First-principles data

Crystal  Space group  Method  Enthalpy of formation [eV per atom]
CsCu$_{2}$Se$_{2}$  I4/mmm, no. 139  DFT-PBE  -0.54